## CrCoAs (Pnma)
r2SCAN+SOC results
magnetic anisotropy constant K: 0.20 MJ/m³
magnetic anisotropy energy (MAE): 0.025 meV per magnetic atom
μ₀H_a: 1.7 T
magnetic hardness parameter √(K/(μ₀M_s²)): 1.72
theoretical maximum energy product: 17 kJ/m³

## MnRuIr6 (P-6m2)
r2SCAN+SOC results
magnetic anisotropy constant K: 1.95 MJ/m³
magnetic anisotropy energy (MAE): 1.4 meV per magnetic atom

## Ti4Co9 (R-3m)
r2SCAN+SOC results
magnetic anisotropy constant K: -1.54 MJ/m³
magnetic anisotropy energy (MAE): -0.17 meV per magnetic atom

## MnPd14Zn (Amm2)
r2SCAN+SOC results
magnetic anisotropy constant K: 0.13 MJ/m³
magnetic anisotropy energy (MAE): 0.19 meV per magnetic atom
μ₀H_a: 0.78 T
magnetic hardness parameter √(K/(μ₀M_s²)): 0.98
theoretical maximum energy product: 33 kJ/m³

## FeRu3Ga2 (P4/mmm)
r2SCAN+SOC results
magnetic anisotropy constant K: 0.29 MJ/m³
magnetic anisotropy energy (MAE): 0.14 meV per magnetic atom

## FeCo5Pt6 (Immm)
r2SCAN+SOC results
magnetic anisotropy constant K: 4.22 MJ/m³
magnetic anisotropy energy (MAE): 0.71 meV per magnetic atom
μ₀H_a: 9.3 T
magnetic hardness parameter √(K/(μ₀M_s²)): 2.01
theoretical maximum energy product: 261 kJ/m³

## GaCrO3 (C2/c)
r2SCAN+SOC results
magnetic anisotropy constant K: 0.025 MJ/m³
magnetic anisotropy energy (MAE): 0.0083 meV per magnetic atom

## MnZn2 (I41/amd)
r2SCAN+SOC results
magnetic anisotropy constant K: -0.48 MJ/m³
magnetic anisotropy energy (MAE): -0.12 meV per magnetic atom

## Fe3InGe2 (P6/mmm)
r2SCAN+SOC results
magnetic anisotropy constant K: -0.68 MJ/m³
magnetic anisotropy energy (MAE): -0.13 meV per magnetic atom

## V2IrPd (P4/mmm)
r2SCAN+SOC results
magnetic anisotropy constant K: 1.46 MJ/m³
magnetic anisotropy energy (MAE): 0.25 meV per magnetic atom

## Ca3Fe2O5Br2 (I4/mmm)
r2SCAN+SOC results
magnetic anisotropy constant K: -0.30 MJ/m³
magnetic anisotropy energy (MAE): -0.18 meV per magnetic atom

## V5CrMn4 (P4/mmm)
r2SCAN+SOC results
magnetic anisotropy constant K: 0.0001 MJ/m³
magnetic anisotropy energy (MAE): 0.00 meV per magnetic atom

## MnRh4ZnGa2 (P4/mmm)
r2SCAN+SOC results
magnetic anisotropy constant K: 0.053 MJ/m³
magnetic anisotropy energy (MAE): 0.036 meV per magnetic atom

## V2MoMn3B4 (Amm2)
r2SCAN+SOC results
magnetic anisotropy constant K: 0.026 MJ/m³
magnetic anisotropy energy (MAE): 0.0052 meV per magnetic atom

## MnFe5Rh6 (Cmmm)
r2SCAN+SOC results
magnetic anisotropy constant K: 0.033 MJ/m³
magnetic anisotropy energy (MAE): 0.0056 meV per magnetic atom

## Zr2Co12P7 (P-6)
r2SCAN+SOC results
magnetic anisotropy constant K: 0.38 MJ/m³
magnetic anisotropy energy (MAE): 0.094 meV per magnetic atom
μ₀H_a: 2.7 T
magnetic hardness parameter √(K/(μ₀M_s²)): 1.92
theoretical maximum energy product: 26 kJ/m³

## CsKFe2S4 (C2)
r2SCAN+SOC results
magnetic anisotropy constant K: 0.0002 MJ/m³
magnetic anisotropy energy (MAE): 0.0001 meV per magnetic atom

## Mn2Co4GaGe (R-3m)
r2SCAN+SOC results
magnetic anisotropy constant K: -0.014 MJ/m³
magnetic anisotropy energy (MAE): -0.0013 meV per magnetic atom

## TiVSe4 (C2/m)
r2SCAN+SOC results
magnetic anisotropy constant K: 0.099 MJ/m³
magnetic anisotropy energy (MAE): 0.079 meV per magnetic atom

## Mn6Ni16Si7 G-phase
r2SCAN+SOC results
magnetic anisotropy constant K: -0.34 MJ/m³
magnetic anisotropy energy (MAE): -0.12 meV per magnetic atom

## CrCu3Au12 (P4/mmm)
r2SCAN+SOC results
magnetic anisotropy constant K: 0.26 MJ/m³
magnetic anisotropy energy (MAE): 0.43 meV per magnetic atom

## AuCrO2 (R-3m)
r2SCAN+SOC results
magnetic anisotropy constant K: -0.43 MJ/m³
magnetic anisotropy energy (MAE): -0.13 meV per magnetic atom

## Ni15PdSb4 (P4/mmm)
r2SCAN+SOC results
magnetic anisotropy constant K: -0.032 MJ/m³
magnetic anisotropy energy (MAE): -0.050 meV per magnetic atom

## RbNa2PbF8 (P2/m)
r2SCAN+SOC results
magnetic anisotropy constant K: 0.0010 MJ/m³
magnetic anisotropy energy (MAE): 0.0006 meV per magnetic atom

## Mg3CoPd2In3 (P-62m)
r2SCAN+SOC results
magnetic anisotropy constant K: 0.070 MJ/m³
magnetic anisotropy energy (MAE): 0.072 meV per magnetic atom

## ScNbFe2 (Fm-3m)
r2SCAN+SOC results
magnetic anisotropy constant K: 0.030 MJ/m³
magnetic anisotropy energy (MAE): 0.0056 meV per magnetic atom

## Fe10Al6B (P-31m)
r2SCAN+SOC results
magnetic anisotropy constant K: -0.072 MJ/m³
magnetic anisotropy energy (MAE): -0.0094 meV per magnetic atom

## Ru2CrGa (Fm-3m)
r2SCAN+SOC results
magnetic anisotropy constant K: 2.66 MJ/m³
magnetic anisotropy energy (MAE): 0.88 meV per magnetic atom

## Rb3TlRu2O8 (P-3m1)
r2SCAN+SOC results
magnetic anisotropy constant K: -0.97 MJ/m³
magnetic anisotropy energy (MAE): -0.84 meV per magnetic atom

## CrFe2Pd8 (C2/m)
r2SCAN+SOC results
magnetic anisotropy constant K: 0.65 MJ/m³

## YFeRu (Imma)
r2SCAN+SOC results
magnetic anisotropy constant K: 0.59 MJ/m³
magnetic anisotropy energy (MAE): 0.19 meV per magnetic atom
μ₀H_a: 2.4 T
magnetic hardness parameter √(K/(μ₀M_s²)): 1.38
theoretical maximum energy product: 78 kJ/m³

## MnFeAl2 (Cmmm)
r2SCAN+SOC results
magnetic anisotropy constant K: 0.48 MJ/m³
magnetic anisotropy energy (MAE): 0.080 meV per magnetic atom